## YNi4Cu [P6/mmm]
r2SCAN meta-GGA results
calculated electronic band gap: 0.00 eV

## Sr3La4Cu7O21 [R3]
r2SCAN meta-GGA results
ΔEf: -1.98 eV/atom